Computed values

With r²SCAN, we obtain for monoclinic YScSi$_{2}$O$_{7}$ (C2) a shear elastic modulus of 68 GPa and a modulus of elasticity of 178 GPa. With RPBE, we obtain for the (100) facet of B1 ZrN an E$_{ad}$ of H using RPBE of -0.02 eV. Calculations on orthorhombic Zr$_{3}$N$_{4}$ (Pnma) with the study of doping limits (r²SCAN, against HSE06's band edges) yield an n-type pinning energy below the CBM of -0.25 eV, a p-type Fermi level limit above E$_{v}$ of 0.76 eV and a lower of the two doping limits, each measured into the gap from its band edge of -0.25 eV. Calculations on the (010) facet of monoclinic PrPO$_{4}$ with r²SCAN+rVV10 (remark: 4f levels left out) yield an electron affinity (semilocal DFT) of 1.13 eV and a semilocal ionization energy of 7.46 eV. Calculations on 6H-BaTiO$_{3}$ with the study of doping limits (r²SCAN, against HSE06's band edges) yield an n-type pinning energy below the CBM of -0.85 eV and a p-type Fermi level limit above E$_{v}$ of 1.35 eV. With r²SCAN, we obtain for monoclinic Cd$_{2}$Ti$_{3}$O$_{8}$ (C2/m) a theoretical E$_{g}$^dir of 3.05 eV. With r²SCAN, we obtain for tetragonal Cu$_{24}$CrSn$_{3}$W$_{4}$S$_{32}$ (I-42m) a compression modulus of 83 GPa. Calculations on the (010) facet of monoclinic MgP$_{2}$ (C2/c) with r²SCAN yield a surface energy γ of 0.70 J/m². With r²SCAN, we obtain for rhombohedral Tb$_{2}$(CN$_{2}$)$_{3}$ (R-3c) (remark: 4f levels left out) a theoretical bandgap of 4.36 eV. With HSE, we obtain for orthorhombic Bi$_{4}$Cu$_{4}$Se$_{9}$ (Pnma) a theoretical E$_{g}$^dir of 1.02 eV. Calculations on the (001) facet of tetragonal Bi$_{31}$CoO$_{32}$Se$_{16}$ (P4mm) with r²SCAN yield a surface energy γ of 0.45 J/m². Calculations on cubic MgHg$_{3}$Se$_{4}$ (P-43m) with HSE yield a theoretical bandgap of 0.77 eV.